Simulation summary

## AlGa3In2P6 (Cm)
DFT (PBEsol) results
average volume per atom: 22 A^3/atom

## AlSe (I4/mcm)
r2SCAN meta-GGA results
average volume per atom: 24 A^3/atom

## spinel Ga2ZnO4 (Fd-3m)
DFT (PBE) results
average volume per atom: 11 A^3/atom

## SnMgN2 (R-3m)
DFT (PBEsol) results
average volume per atom: 11 A^3/atom